Simulation summary

Q: What does HISS give for a Ga vacancy near the interface of Al2O3 on As-terminated In0.5Ga0.5As(001) (2.4 Å into the In0.5Ga0.5As from interface 2, the lower As-terminated (001) face of In0.5Ga0.5As against Al2O3, at a site bonded to 4 As) (remark: one site in one model; one charge is only metastable; not converged with the cell's size; the same calculation in HSE06 missed its lab check)?
A: The Et − Ev (-2/-3), In0.5Ga0.5As is 0.99 eV.